With r2SCAN+U, we obtain for orthorhombic PZT 20/80 (Pb5ZrTi4O15) in Cmm2, orthorhombic a bulk modulus B of 84 GPa.

With the study of adsorption in BEEF-vdW (on RPBE's structures), we obtain for AuCd-type MoPt(001) a standard deviation of the oxygen adsorption energy over the BEEF-vdW ensemble of 0.14 eV, a standard deviation of the nitrogen adsorption energy over the BEEF-vdW ensemble of 0.25 eV and a BEEF-vdW error estimate for the adsorption energy of nitrogen relative to that of oxygen of 0.27 eV.

Calculations on tetragonal Nb2FeB2 in P4/mbm, tetragonal with DFT-r2SCAN yield a bulk modulus B of 247 GPa.

Calculations on tetragonal CsNa2PS4 in I-42m, tetragonal with an optimally tuned hybrid (PBE-based) yield a tuned fraction of short-range exact exchange of 36.1 % and a spread of the Wannier function used for tuning of 3.31 Å².